Simulation summary

hydrogenated amorphous silicon carbide (SiC:H) with 42% H (modelled as Si40C44H60), reaction Si-H + H2S → Si-SH + H2 of one molecule with one Si-H bond, at one 1.51 Å bond picked as typical, with the attacked Si bonded to 1 H and 3 C, and the leaving H to 1 Si, in the product
functional: r2SCAN+rVV10
remark: the glass is a bond-switching model
distance from the molecule-derived S to the attacked Si site: 2.20 Å